Cu/Cu(100), single adatom at a close-packed step by RPBE => energy at the step's foot relative to the terrace -0.321 eV
lone Ru adatom at a B step of Ru(0001) whose edge carries Ge in every third site, the step having a triangular microfacet by PBEsol (remark: the adatom is metastable, as it's lower once it enters or rearranges the surface; functionals disagree on its spin; the added element's arrangement is assumed) => energy at the step's foot relative to the terrace -0.536 eV
a single Ir adatom at an A step (with a square microfacet), with Ag in every second site of its edge, of Ir(111) by r2SCAN+rVV10 (remark: the adatom is metastable, as it's lower once it enters or rearranges the surface; the added element's arrangement is assumed) => energy at the step's foot relative to the terrace -1.182 eV
single Mo adatom at an A step (with a square microfacet) of Rh(111) by PBEsol (remark: the adatom is metastable, as it's lower once it enters or rearranges the surface) => energy at the step's foot relative to the terrace -1.213 eV